r²SCAN gives Li₄B₂O₅ in C2/c a G of 37 GPa and an elastic modulus of 96 GPa. r²SCAN predicts that BaCdOSe in P6₃mc has a G of 21 GPa and an elastic modulus of 56 GPa. r²SCAN predicts that Cr₅GeB₂ in I4/mcm has a G of 139.5 GPa and an elastic modulus of 322 GPa. r²SCAN gives Na₄Li₅(BO₃)₃ in C2/c a G of 30 GPa and an elastic modulus of 78 GPa. r²SCAN gives Y₂ScN₃ in P3̄m1 a G of 134 GPa and an elastic modulus of 322 GPa. r²SCAN gives Hf₃Pt₃Sb₄ in I4̄3d a G of 54 GPa and an elastic modulus of 143 GPa. r²SCAN predicts that Pd2P2O7 in C2/c has a G of 30 GPa and an elastic modulus of 78 GPa. r²SCAN gives Co₂Al in P4/mmm a G of 110.5 GPa and an elastic modulus of 276 GPa. r²SCAN predicts that FeIr₄ in I4/m has a G of 177 GPa and an elastic modulus of 449 GPa. r²SCAN+U predicts that DyCrO3 in Pnma has a G of 107 GPa and an elastic modulus of 274 GPa. r²SCAN gives Ti₃GeC in Cmcm a G of 106 GPa and an elastic modulus of 262 GPa. r²SCAN predicts that NbNiAl in Imma has a G of 121 GPa and an elastic modulus of 299 GPa. r²SCAN gives Li3Co3Ti6O16 in P21 a G of 65 GPa and an elastic modulus of 169 GPa. r²SCAN+rVV10 gives Sn₅Se₆ in C2/m a G of 22 GPa and an elastic modulus of 56 GPa. r²SCAN gives SrLa₄H₁₀ in R3̄m a G of 34 GPa and an elastic modulus of 85 GPa. r²SCAN predicts that Ti₂S₃ (titanium sesquisulfide) in C2/m has a G of 61 GPa and an elastic modulus of 148 GPa. r²SCAN+rVV10 gives Bi₄O₇ in P1̄ a G of 43 GPa and an elastic modulus of 111 GPa. r²SCAN predicts that CuAsTe in Pnma has a G of 23 GPa and an elastic modulus of 61.1 GPa. r²SCAN+rVV10 gives HgGaSbTe in R3m a G of 22 GPa and an elastic modulus of 58 GPa. r²SCAN predicts that Mg2WO5 in Cmcm has a G of 63 GPa and an elastic modulus of 163 GPa. r²SCAN predicts that CdInAlTe₄ in I4̄ has a G of 16 GPa and an elastic modulus of 40 GPa. r²SCAN gives CaV₂O₆ (calcium metavanadate) in C2/m a G of 29 GPa and an elastic modulus of 68 GPa. r²SCAN gives beta-BaCu₂S₂ a G of 32 GPa and an elastic modulus of 84 GPa. r²SCAN+U gives BaMnF₅ in P2₁2₁2₁ a G of 22 GPa and an elastic modulus of 57 GPa.